## amorphous InGaZnO4 (cooled at 270 K/ps), O atom (bonded to 3 In; 3.35 Å from the defect) at interstitial H (charge -1; as H on metal; nearest metals In at 1.7 Å, Zn at 3.0 Å, Ga at 3.2 Å, Zn at 3.4 Å and Zn at 3.5 Å)
r²SCAN results
remark: such values missed their lab check; a learned potential made the glass; usually not the lowest form at this charge
quadrupole coupling C_Q of ¹⁷O: 5.35 MHz
field-gradient asymmetry η: 0.19